Task: estimate the MACE-MPA-0 (machine-learned potential) result for HgCdSTe in R3m.
Answer: E_f -0.3 eV per atom